DFT results

With HSE06 + one-dimensional multiphonon theory, we obtain for silicon substituting for boron (SiB) in h-BN (net spin 0 μB at charge +1 and 1 μB at charge 0) (remark: one vibration describes it poorly; from an extrapolated curve; near or past the s-wave limit, so it only shows fast capture; such values missed their lab check badly, and real capture can be far faster) a direct MPE electron capture cross section at 300 K (initial charge +1) of 3.8e-13 cm², a direct MPE electron capture cross section at 150 K (initial charge +1) of 8.2e-13 cm², a direct MPE electron capture cross section at 450 K (initial charge +1) of 2.3e-13 cm², a Cn (300 K, direct multiphonon capture, defect charge q = +1 before capture) of 4.1e-06 cm³/s and an Ea of the electron capture cross section around 300 K, defect initially in charge state +1 of -0.03 eV.

With HSE06, we obtain for magnesium substituting for silicon neighboring a potassium interstitial defect (Mg_{Si}–Kᵢ) in low quartz (SiO₂) (charge 0, spin 1/2, about C1 symmetry, nucleus: Si with 4 O at 1.60 to 1.63 Å, 1.63 Å from the atom with the most spin) (remark: HSE06, which gave the structure, may spread the hole too far; the isotropic part lacks core polarization) a ²⁹Si isotropic hf coupling (Axx + Ayy + Azz)/3 of 25.2 MHz and a ²⁹Si anisotropic hyperfine parameter b (with A∥ = a + 2b) of -0.99 MHz.

With HISS, we obtain for a gallium dangling bond back-bonded to three nitrogen atoms near the interface of Al₂SiO₅ with the (0001) surface of GaN (0.9 Å into the GaN from interface 1, the Ga face, (0001), of GaN against Al2SiO5, total charge 0, reaction: among the atoms of Ga• + H2, a step that breaks H-H and forms Ga-H) (remark: one path at one site in one model; a more direct path may be much lower; not checked against measurements) an energy barrier from the initial state to the transition state of 0.61 eV.

Calculations on the product complex of Nb(N(CH₃)₂)5 + Si₂H₆ → Nb(N(CH₃)₂)4(SiH₃) + SiH₃N(CH₃)₂ (gas-phase silylation) (singlet) with ωB97X-D3(BJ) yield a molar entropy at 298 K and 1 bar referenced to the isolated reactants of -150.6 J/(mol K) and a Hirshfeld charge of the first reactant fragment of 0.12 e.

With harmonic transition-state theory on r2SCAN+rVV10//rev-vdW-DF2, we obtain for the reaction Ni(iPr-amd)2* + H* → Ni(iPr-amd)* + HiPr-amd* on Al-terminated NiAl(100) (HiPr-amd: N,N'-diisopropylacetamidine, iPr-amd: N,N'-diisopropylacetamidinate) (remark: the same calculation in rev-vdW-DF2 missed its lab check on barriers; the path may rise further; only an estimate, as no saddle converged) a log10 of the reverse rate coefficient in s⁻¹ per surface site at 300 °C, for unit coverages of the reacting species of -32.5.

With r2SCAN, we obtain for silicon substituting for gallium (SiGa) in GaAl₃P₄ [P4̄3m] (an ordered alloy) a Bader charge of the Si atom in charge state +1 of 2.07 e.

With HSE06 on r2SCAN+rVV10 geometries, we obtain for layered hexagonal GaN co-doped with 12.5 cat% Be and 12.5 cat% Sn, held flat (stress-free, one quasi-random Ga36Be6Sn6N48 cell) (remark: not checked against measurements) an energy relative to the wurtzite phase of 409.9 meV per formula unit.

With B3LYP-D4/C-PCM, we obtain for the aqueous oxidation of the Si-Ge bond of Si(OH)-Ge at a corner of a ten-atom cage cut from silicon and capped with H, as on a (111) face, with Si elsewhere (a cluster model of SiGe) by HO2⁻ (3 further explicit waters, etchant at 1 mol/L, multistep oxidation) (remark: this method missed its lab check; ωB97M-V's barriers for Ge and SiGe are far above those from measured etch rates) a free energy difference at 25 °C between the two points that fix the ωB97M-V barrier (upper minus lower) of 52.9 kJ/mol.

With HSE06, we obtain for aluminum substituting for titanium neighboring fluorine substituting for oxygen (AlTi–FO) in anatase (TiO₂) (charge +1, spin 1/2, about C1 symmetry, nucleus: O with 1 Al at 1.94 Å and 2 Ti at 2.07 to 2.28 Å, with the most spin) (remark: a lower, rearranged state exists) a Fermi contact hyperfine coupling a_iso of ¹⁷O of -50.8 MHz, a uniaxial hyperfine constant b of the oxygen-17 nucleus (A∥ = a + 2b) of -131 MHz, a ¹⁷O quadrupole coupling constant of -14.6 MHz, a η of 0.22, a local spin population from Voronoi analysis of 0.892 electrons and a site-projected net spin of s character (PAW sphere) of 0.013 electrons.

With r2SCAN+rVV10, we obtain for a (Ga2Al)≡N• dangling bond near the Si₃N₄/polar Al₀.₂₅Ga₀.₇₅N interfaces (0.9 Å into the Al0.25Ga0.75N from interface 2, the N face, (000-1), of Al0.25Ga0.75N against Si3N4, total charge 0, reaction: N-H + H′2 → N-H′ + HH′) (remark: one path at one site in one model; not checked against measurements) a relative energy of the initial configuration (zero: neutral passivated defect alone + gaseous H₂) of 0.02 eV, an energy of the activated complex (ref. charge-neutral passivated site alone and free H₂) of 2.10 eV and a final-state energy relative to the isolated neutral passivated site and gas-phase H₂ of 0.01 eV.

Calculations on the reaction Bi(CH3)3(g) → Bi(CH3)2* + CH3* (dissociative adsorption; Bi(CH3)2 goes to the P atom and CH3 to the Ga atom) at two bonded surface atoms (bare Ga and bare P) on clean GaP(110) slab (1.25 nm² cell) with transition-state theory on HSE06-D3(BJ)//r2SCAN+rVV10 (remark: r2SCAN+rVV10 missed its lab check on barriers) yield a log10 reaction rate (s⁻¹ per free site, from the gas, 1 Torr, 400 °C) of 0.7, a log10 reaction rate (s⁻¹ per free site, from the gas, 1 Torr, 550 °C) of 0.8, a log10 reaction rate (s⁻¹ per free site, from the gas, 1 Torr, 700 °C) of 0.8, a decadic logarithm of the unimolecular rate constant (s⁻¹) for reaction of the adsorbed complex at 400 °C of 3.5, a decadic logarithm of the unimolecular rate constant (s⁻¹) for reaction of the adsorbed complex at 550 °C of 5.1 and a decadic logarithm of the unimolecular rate constant (s⁻¹) for reaction of the adsorbed complex at 700 °C of 6.2.

With PBEsol, we obtain for the band of the Mo-O stretch of O bonded to two Co and Mo (one mode per cell) at the reacting site after the step MoO2Cl2 → MoO2Cl* + Cl* on pristine Co(0001) (0.8 nm² cell) (remark: such values missed their lab check in r2SCAN+rVV10; the product may have lower forms) a harmonic wavenumber of 647 cm^-1.

With HISS, we obtain for amorphous indium tungsten oxide (In:W = 14:1 in atomic ratio) with interstitial hydrogen (156-atom sample no. 4, Fermi level at the conduction band minimum, against ½H2) (remark: a learned potential made the glass; not checked against measurements) a lowest defect formation energy over all sites, charge state +1 of -1.19 eV.

With DD-r2SCAN, we obtain for tellurium substituting for oxygen (TeO) in ZnO (net spin 0 μB at charge +2 and 1 μB at charge +1) (remark: a lower electronic state was found; such values missed their lab check) an energy released on relaxing charge state +2 from the equilibrium geometry of charge state +1 to its own of 1.42 eV and an energy released on relaxing charge state +1 from the equilibrium geometry of charge state +2 to its own of 2.01 eV.

Calculations on CH₃CH(CH₃)OH* dissociation to CH₃C(CH₃)OH* and H* on the Ru(0001) surface at a Cp precoverage of 1.9 nm⁻² (1.59 nm² cell) with r2SCAN+rVV10//rev-vdW-DF2 (remark: the same calculation in rev-vdW-DF2 missed its lab check on clean surfaces' barriers) yield a transition-state energy relative to the adsorbed reactant of 0.95 eV.

With r2SCAN+rVV10, we obtain for monoclinic Hf₀.₅Zr₀.₅O₂ (P21/c) alloyed with Y and V at 9.38% and 9.38% of the metal sites, respectively (stress-free, one quasi-random Hf13Zr13Y3V3O64 cell) a direction-averaged clamped-strain static permittivity of 22.1, a smallest principal value of εr^S (static) of 17.3, an intermediate principal component of the static permittivity tensor (clamped) of 23.5 and a largest principal static relative permittivity ε^S of 25.4.

With r2SCAN, we obtain for Arᵢ migration in Ti [P6₃/mmc] (at the highest saddle for diffusion within the (001) plane, Ar next to 6 Ti, host Ti displaced off the lattice sites) (remark: rough, from a coarse k-mesh) an Ω_rel of 22.9 Å^3.

Calculations on an O atom (neighbours Ga at 1.98 Å (which has 5 O), In at 2.03 Å (4 O), In at 2.16 Å (5 O); 2.78 Å from the defect) at an O vacancy (charge +2; the missing O was bonded to 1 In and 2 Ga; nearest metals In at 2.4 Å, Ga at 2.9 Å, In at 3.3 Å, Ga at 3.4 Å and Ga at 3.5 Å) in amorphous ternary oxide containing indium and gallium in a mole ratio of 1 to 1 (1 eV broadening, energy scale calibrated to ZnO's measured peak) with r2SCAN with a full core hole (remark: such values missed their lab check; a learned potential made the glass; includes a lasting rearrangement of the glass) yield an E_onset (O K-edge, σ = 0.25 Mb) of 530.46 eV, an O K-edge absorption centroid position in the 528–548 eV window of 538.41 eV, an energy position of peak 1 of 2 in the O K-edge X-ray absorption near-edge structure of 534.8 eV and an absorption peak position E_peak at the O K edge (peak 2 of 2) of 541.5 eV.

Calculations on a surface In atom (bonded to 5 O; 1.5 Å below the adsorbate-free surface's top heavy atom) beside the adsorbed product of the step O-H* + Ta(NMe2)5 → O-Ta(NMe2)4* + HNMe2 on bixbyite-phase In₂O₃(111) after hydroxylation, with 3.4 OH/nm² in bridging positions (coverage 0.56 per nm²) with HSE06 ΔSCF on r2SCAN+rVV10 geometries (remark: its lab check passed, but had no case like this; the product may have lower forms) yield a XPS chemical shift of In 3d5/2 from the substrate component of 0.45 eV.

With r2SCAN with HSE06 band edges, we obtain for Pd on Ta's site in B-Ta2O5 [C2/c] (in the growth that favours it most, with chemical potentials relative to the elements of -0.08 eV for Pd and -8.07 eV for Ta) (remark: not converged with the cell's size; not checked against measurements) a defect formation energy of the +2 charge state for EF at the valence band edge of 1.75 eV.

Calculations on Cd substituting for Al at the Σ9 (221)[11̄0] symmetric tilt grain boundary in fcc Al (one Cd atom per 0.48 nm² of boundary, pulled along its normal at 0 K with the lateral lattice held, 80-site bicrystal 5.6 Å across at its narrowest with boundaries 14 Å apart, strain counted from the clean bicrystal's length, tension positive) with RPBE (remark: not fully relaxed) yield a normal stress at 18% strain of 4.3 GPa.

With LAK on r2SCAN geometries, we obtain for an O atom (of a hydroxyl; neighbours In at 2.08 Å (which has 6 O), In at 2.29 Å (6 O), In at 2.51 Å (7 O); H at 0.982 Å; 0.98 Å from the defect) at interstitial H (charge +1; as a hydroxyl; nearest metals Zn at 2.5 Å, In at 2.5 Å, Ga at 2.7 Å, In at 2.7 Å and In at 2.9 Å) in a-InGaZnO (In:Ga:Zn = 2:1:1) (remark: such values missed their lab check; a learned potential made the glass; includes a lasting rearrangement of the glass; the sign means little, as η is near 1) a ¹⁷O quadrupole coupling C_Q (eQV_zz/h) of -5.22 MHz and a quadrupole asymmetry parameter η of 0.99.

With PBEsol on HSE06 geometries, we obtain for Y on Al's site next to Y on Al's site in α-Al2O3 [R-3c] (charge +2, spin 1, about C1 symmetry, nucleus: Y with 9 O at 2.04 to 2.91 Å, part of the defect, 6.14 Å from the atom with the most spin) a local spin population from Voronoi analysis of -0.001 electrons.

Calculations on the reaction Ba* + 2 F* + 2 HCOOH(g) → Ba vacancy + Ba(HCOO)2(g) + 2 HF(g) at a top Ba atom (originally bonded to 7 F) on BaF2(111) (1.48 nm² cell) with HSE06-D3(BJ)//r2SCAN+rVV10 (remark: r2SCAN+rVV10 missed its lab check on which materials etch) yield a total reaction energy per atom removed of 5.43 eV.